Crystal, Symmetry, System, Theory, Remark, Result
Ge, "Fd-3m, No. 227", "ordered substitutional alloy with Al occupying 1/16 of the Ge sites, modeled as electrically neutral Ge15Al in a F-43m cell", RPBE, -, mean a-axis lattice parameter in terms of the host cell 5.824 angstrom
clean (111) facet of bixbyite-structured In2O3, -, "surface In atom (bonded to 5 O, and to O of the adsorbate; 1.0 Å below the adsorbate-free surface's top heavy atom; one of 2 alike) beside intact adsorbed acetylacetone (enol), θ = 0.56 nm⁻²", HSE06 ΔSCF on r2SCAN+rVV10 geometries, "at best metastable, as a reacted form is lower", indium 3d5/2 core-electron binding energy shift (ΔCEBE) from the same level in the substrate 0.08 eV
SiCl(CH3)3 + CH3CH2OH → Si(CH3)3(OCH2CH3) + HCl (gas-phase protonolysis), -, -, ωB97M-V//ωB97X-D3(BJ), -, "heat of reaction ΔH at 298 K 4.3 kJ mol⁻¹; Δ_rG(100 °C, 1 bar) 10.5 kJ mol⁻¹; Δ_rG(200 °C, 1 bar) 12.9 kJ mol⁻¹; Δ_rG(300 °C, 1 bar) 15.4 kJ mol⁻¹; Δ_rG(400 °C, 1 bar) 17.8 kJ mol⁻¹"
hydroxylated α-cristobalite SiO2(101) with 4.9 single silanols per nm², -, "reaction O-GaEt2* → O-Ga(CH2CH2)* + C2H6 (hydrogen transfer between ligands; following O-H* + GaEt3 → O-GaEt2* + C2H6; the grafted Ga is bonded to one O and one OH of the surface), surface supercell of 1.63 nm²", HSE06-D3(BJ)//r2SCAN+rVV10, not checked against measurements, E_rxn to fully separated products 2.39 eV
H transfer to the surface (SiH3CH3* → SiH2CH3* + H*) on the Si-terminated C54-TiSi2(111) slab with a preadsorbed Si adlayer of 8.8 atoms nm⁻², -, A = 1.36 nm², optB88-vdW//rev-vdW-DF2, not checked against measurements, "reaction energy E_rxn, non-interacting separate adsorbates -0.53 eV"
an In vacancy with added H near the interface of amorphous HfO2 on amorphous In2O3, -, 0.8 Å into the amorphous In2O3 from interface 1, DFT-HSE06, one site in one model, "net spin moment, q = 0 0.00 Bohr magnetons; H–O bond length, the shortest bond of the H atom, in charge state 0 0.985 angstrom; intrinsic atomic orbital charge, H atom, q = 0 0.39 e"
the reaction H2* + Cl* → HCl* + H* on Si-terminated Mo5Si3(110), -, -, optB88-vdW//rev-vdW-DF2, not checked against measurements, "reaction energy E_rxn, non-interacting separate adsorbates 0.95 eV"
"magnesium and molybdenum co-doped tetragonal-phase HfO2 (P42/nmc), at 3.12% and 3.12% of cation sites, respectively", -, "fully relaxed Hf30MgMoO64 supercell, one special quasi-random structure", DFT (LDA), "the same calculation in r2SCAN+rVV10 missed its lab check; the cell is held, and may deform if free", "tr(ε^S)/3 (static, relative) 50.3; lowest principal clamped static permittivity ε^S 19.7; intermediate principal clamped static permittivity ε^S 58.4; greatest principal value of the static relative permittivity tensor at zero strain change 72.8"
a-In–Ga–Zn–O with cation ratio In:Ga:Zn = 1:3:6, -, "O atom (bonded to 1 Ga and 3 Zn; 2.91 Å from the defect) at an O vacancy (charge +2; the missing O was bonded to 1 Ga and 3 Zn; nearest metals Ga at 2.0 Å, Zn at 2.1 Å, Zn at 2.7 Å, Zn at 2.8 Å and Ga at 3.4 Å)", LAK on r2SCAN geometries, such values missed their lab check; a learned potential made the glass, oxygen-17 quadrupolar coupling C_Q -2.40 MHz
"acetic acid adsorbed on hydroxylated MgO(111), with 13.1 bridging OH per nm²", -, "not dissociated, surface concentration 1.09E14 cm-2", RPBE-D3//r2SCAN+rVV10, not checked against measurements, adsorption energy E_ads (negative = exothermic) -0.90 eV
amorphous InZnO_x (In/Zn = 1/3), -, "In atom (bonded to 5 O; to 4 O without the defect; 2.82 Å from the defect) at two interstitial H from a split H2 (charge 0; as one H on metal and a hydroxyl; the metals nearest to either H are Zn at 1.6 Å, Zn at 1.7 Å, Zn at 2.5 Å, Zn at 2.5 Å and In at 2.7 Å)", DFT-r2SCAN, "such values missed their lab check, which had only other elements; a learned potential made the glass; includes a lasting rearrangement of the glass", ¹¹⁵In quadrupole coupling C_Q (eQV_zz/h) -142 MHz; quadrupole asymmetry parameter η 0.24
the gas-phase ligand exchange ReCl5 + BH3 → ReHCl4 + BH2Cl, -, -, ωB97X-D3(BJ), -, length of the newly formed Re–H bond in the first product 1.63 angstrom; MBO(Re–H) for the new bond in the first product 0.94; Hirshfeld atomic charge of rhenium in product 1 0.43 e